formula & case & method & remark & result \\
\hline
reaction AlH(EtCp)* → Al(EtCp)* + H* on Al-terminated RuAl(100) & - & rev-vdW-DF2 & this method missed its lab check; the top lies below the separated reactants or products & activation energy from the adsorbed reactant 0.58 eV \\
reaction MoCp(CO)(NO)* → MoCp(CO)* + NO* on Mo(110) & - & RPBE//rev-vdW-DF2 & an earlier saddle may be higher; the top lies below the separated reactants or products & activation energy from the adsorbed reactant 0.82 eV \\
the reaction Ir(Me-amd)(CO)* → Ir(Me-amd)* + CO* on Al/Ir-terminated IrAl(110) & Me-amd: N,N'-dimethylacetamidinate & RPBE//rev-vdW-DF2 & - & activation energy from the adsorbed reactant 1.25 eV \\
surface reaction Rh(cyclo[C(CHCH3)CHCHCHCH])_ads → Rh_ads + cyclo[C(CHCH3)CHCHCHCH]_ads on Rh(211) & - & r²SCAN+rVV10//rev-vdW-DF2 & the same calculation in rev-vdW-DF2 missed its lab check; close to its periodic image, so may depend on the cell's size; the slab's lower magnetic state isn't used & activation energy from the adsorbed reactant 0.48 eV \\
the reaction NH3* → NH2* + H* on Ir(111) precovered with 7.8 NH per nm² & 1.03 nm² cell & optB88-vdW//rev-vdW-DF2 & the same calculation in rev-vdW-DF2 missed its lab check on clean surfaces' barriers & activation energy from the adsorbed reactant 1.26 eV; activation energy of the reverse reaction from the separately adsorbed products 0.93 eV; saddle-point energy with respect to the gaseous reactant 0.61 eV; difference in gas-referenced transition-state energy between the covered and clean surfaces (covered − clean) 0.56 eV \\
the reaction SiClF3* → SiClF2* + F* on Si-terminated CoSi2(111) & - & RPBE//rev-vdW-DF2 & the reactant is unbound in this method, so this means little & activation energy from the adsorbed reactant 1.37 eV \\
reaction Ru(MeCp)* → Ru* + (MeCp)* on Ru(0001) & - & optB88-vdW//rev-vdW-DF2 & the same calculation in rev-vdW-DF2 missed its lab check; DFT didn't follow the whole path & activation energy from the adsorbed reactant 0.88 eV \\
CH3CH(CH3)NH2* → CH3CH(CH3)NH* + H* on Ni/Si-terminated NiSi(111) & - & RPBE//rev-vdW-DF2 & - & activation energy from the adsorbed reactant 0.87 eV; saddle-point energy with respect to the gaseous reactant 0.08 eV \\
dissociation of adsorbed SiFN(CH3)2 into adsorbed N(CH3)2 and SiF on the Si-terminated NiSi2(111) surface & - & rev-vdW-DF2 & this method missed its lab check & activation energy from the adsorbed reactant 0.51 eV \\
reaction Mo(N(CH3)2)2(NH)* → Mo(N(CH3)2)2* + NH* on Mo/N-terminated β-Mo2N(001) & - & optB88-vdW//rev-vdW-DF2 & the same calculation in rev-vdW-DF2 missed its lab check & activation energy from the adsorbed reactant 1.09 eV \\
the reaction CH3NH2* → CH3* + NH2* on Si-terminated tetragonal MoSi2(112) & - & optB88-vdW//rev-vdW-DF2 & the same calculation in rev-vdW-DF2 missed its lab check & activation energy from the adsorbed reactant 1.60 eV; saddle-point energy with respect to the gaseous reactant 0.35 eV \\
N(CH3)2(ads) → CH3NCH2(ads) + H(ads) on C54-TiSi2(131) (Si/Ti termination, a < b < c) & - & optB88-vdW//rev-vdW-DF2 & the same calculation in rev-vdW-DF2 missed its lab check & activation energy from the adsorbed reactant 1.20 eV \\
bond cleavage in CH3C* yielding CH2C* + H* on ε-TaN(10-11) terminated by N atoms & - & optB88-vdW//rev-vdW-DF2 & the same calculation in rev-vdW-DF2 missed its lab check; the barrier may be too low, as DFT didn't follow the whole path; the saddle is mainly another motion than the bond's breaking & activation energy from the adsorbed reactant 0.78 eV \\
decomposition of surface-bound CHCOH to surface-bound CHCO and hydrogen adatom on Cu(111) & - & optB88-vdW//rev-vdW-DF2 & the same calculation in rev-vdW-DF2 missed its lab check; a much lower path may exist & activation energy from the adsorbed reactant 1.24 eV; saddle-point energy with respect to the gaseous reactant -0.61 eV \\
the reaction AlH(Me-amd)* → AlH* + Me-amd* on Al/Rh-terminated RhAl(110) & Me-amd: N,N'-dimethylacetamidinate & r²SCAN+rVV10//rev-vdW-DF2 & the same calculation in rev-vdW-DF2 missed its lab check; a much lower path may exist; DFT didn't follow the whole path & activation energy from the adsorbed reactant 2.25 eV \\
the reaction Pt(CH3)2(cod)* → Pt(CH3)2* + cod* on Si-terminated PtSi(011) (axes b < a < c) & cod: 1,5-cyclooctadiene & optB88-vdW//rev-vdW-DF2 & the same calculation in rev-vdW-DF2 missed its lab check; it probably has a faster way to split; DFT didn't follow the whole path; the saddle is mainly another motion than the bond's breaking & activation energy from the adsorbed reactant 1.02 eV; saddle-point energy with respect to the gaseous reactant -1.10 eV \\
the reaction Al(CH3)F* → Al(CH3)* + F* on Al/Co-terminated CoAl(110) & - & r²SCAN+rVV10//rev-vdW-DF2 & the same calculation in rev-vdW-DF2 missed its lab check; the slab's lower magnetic state isn't used & activation energy from the adsorbed reactant 0.51 eV \\
CH3NH(a) → CH2NH(a) + H(a) on the (110) face of CsCl-prototype RuSi terminated by both Ru and Si & - & rev-vdW-DF2 & this method missed its lab check & activation energy from the adsorbed reactant 0.89 eV \\
the reaction TaBr5* → TaBr4* + Br* on Al-terminated Al3Ta(110) & - & r²SCAN+rVV10//rev-vdW-DF2 & the same calculation in rev-vdW-DF2 missed its lab check; the program warned about an electronic state & activation energy from the adsorbed reactant 0.24 eV; saddle-point energy with respect to the gaseous reactant -2.40 eV \\
Ni(CH2CHCH2)* → Ni(CH2CHCH)* + H* on Al/Ni-terminated NiAl(110) & - & rev-vdW-DF2 & this method missed its lab check & activation energy from the adsorbed reactant 1.24 eV \\
AlH2I* → AlHI* + H* on the Al-terminated Al3Ti(110) surface & - & rev-vdW-DF2 & this method missed its lab check & activation energy from the adsorbed reactant 0.42 eV; saddle-point energy with respect to the gaseous reactant -1.64 eV \\
SiBrCl2* → SiCl2* + Br* on the Si-terminated TaSi2(10-12) surface & - & optB88-vdW//rev-vdW-DF2 & the same calculation in rev-vdW-DF2 missed its lab check & activation energy from the adsorbed reactant 0.17 eV \\
SiI* dissociation to I* and Si* on Si-terminated IrSi(011) (indexed with b < a < c) & - & rev-vdW-DF2 & this method missed its lab check; an adsorbate has partly split & activation energy from the adsorbed reactant 0.05 eV \\
the reaction SiBr2I2* → SiBr2I* + I* on Si-terminated NbSi2(10-12) & - & RPBE//rev-vdW-DF2 & the reactant is unbound in this method, so this means little & activation energy from the adsorbed reactant 0.03 eV \\